Computed values

| Compound | Case | Theory | Remark | Adiabatic electron affinity Eea [eV] |
|---|---|---|---|---|
| gaseous CuO2 | name: copper dioxide | B2GP-PLYP-D3(BJ)//ωB97X-D3(BJ) | this method's mean absolute error is over its lab check's limit; the double hybrid and the other functionals disagree; a ground state's spin is unsure | 4.10 |